Simulation summary

When Ir3SmB2 (P6/mmm) is calculated with HSE06 hybrid DFT, the intrinsic a-axis conductivity per unit relaxation time (σ_a/τ) at T = 300 K is 270 ×10¹⁸ per Ω m s, the intrinsic a-axis conductivity per unit relaxation time (σ_a/τ) at T = 600 K is 270 ×10¹⁸ per Ω m s, the intrinsic a-axis conductivity per unit relaxation time (σ_a/τ) at T = 900 K is 260 ×10¹⁸ per Ω m s, the intrinsic c-axis conductivity normalised by the relaxation time τ at 300 K is 530 ×10¹⁸ per Ω m s, the intrinsic c-axis conductivity normalised by the relaxation time τ at 600 K is 540 ×10¹⁸ per Ω m s and the intrinsic c-axis conductivity normalised by the relaxation time τ at 900 K is 550 ×10¹⁸ per Ω m s.
We ran r2SCAN with HSE06 band edges on an oxygen self-interstitial in rosiaite-type CaSb2O6 (growth conditions giving the lowest defect formation energy) and found that its defect formation energy ΔH_D,q (q = +2, E_F = E_V) is 0.68 eV and its defect formation energy ΔH_D,q (q = +1, E_F = E_V) is 1.28 eV.
When the 197Au Mössbauer spectrum of Au4Pt4Pd (I4/mmm) is calculated with r2SCAN meta-GGA, the electric quadrupole splitting at the gold nucleus is 0.12 mm/s, the electric field gradient V_zz at Au is 1.02 ×10²¹ V/m² and the (V_xx − V_yy)/V_zz at the Au site is 0.73.
When IrNbTa14 (Cmmm) is calculated with r2SCAN meta-GGA, the absolute value of eQV_zz/h at the iridium nucleus is 66.1 MHz and the highest Ir NQR frequency is 35.6 MHz.
When AlVO3 (Pnma) is calculated with r2SCAN + spin-orbit coupling, the magnetocrystalline anisotropy coefficient is 0.021 MJ/m³ and the magnetic anisotropy energy (MAE) is 0.0058 meV per magnetic atom.
When interstitial Ti in Bi2Ti4O11 (C2/c) is calculated with r2SCAN with HSE06 band edges (remark: further charges may be stable), the E_c − ε(4+/0) is 0.39 eV.
We ran r2SCAN with HSE06 band edges on a zinc self-interstitial in Zn3MgO4 (Cm) (growth conditions giving the lowest defect formation energy) (remark: further charges may be stable) and found that its formation energy (E_F = E_g/2) is 1.05 eV.
When NiPdP (P-62m) is calculated with r2SCAN meta-GGA, the redness (a*) is 2, the b* (CIELAB color) is 1 and the chroma C* is 2.
We ran r2SCAN meta-GGA on Al2GaPt2NiTi3 (Amm2) and found that its (V_xx − V_yy)/V_zz at the Ni site is 0.25, its electric field gradient V_zz at Pt is 25.7 ×10²¹ V/m² and its (V_xx − V_yy)/V_zz at the Pt site is 0.25.
When negative charge carriers (e⁻) in HgTlAsS3 (Cmce) is calculated with r2SCAN + spin-orbit coupling, the maximum PF/τ at 600 K with a Seebeck coefficient of at least 100 μV/K in magnitude is 25 ×10¹⁰ W/(m K² s).
We ran r2SCAN meta-GGA on Pd8Ge (I4/mmm) and found that its energy width ΔE of the hyperbolic window is 0.00 eV.
We ran r2SCAN meta-GGA on In4CuPt2 (R-3m) and found that its electric field gradient V_zz at Pt is -14.2 ×10²¹ V/m² and its (V_xx − V_yy)/V_zz at the Pt site is 0.00.
We ran r2SCAN+U+rVV10 on V3OF11 (P21) and found that its E_hull is 13 meV per atom.
We ran r2SCAN meta-GGA on the 193Ir Mössbauer spectrum of CuIrMg2 (P4/mmm) and found that its electric quadrupole splitting at the iridium nucleus is -2.45 mm/s, its electric field gradient V_zz at Ir is -15.9 ×10²¹ V/m² and its (V_xx − V_yy)/V_zz at the Ir site is 0.00.
We ran r2SCAN with HSE06 band edges on tungsten-site niobium in β-WO3 (Pbcn) (growth conditions giving the lowest defect formation energy) and found that its defect formation energy ΔH_D,q (q = -1, E_F = E_V) is 2.67 eV.
When mobile holes (h⁺) in NbSiSb (P4/nmm) is calculated with HSE06 + spin-orbit coupling, the S at carrier concentration 1e+20 cm⁻³ and T = 300 K is -8 μV/K and the S at carrier concentration 1e+21 cm⁻³ and T = 300 K is 2 μV/K.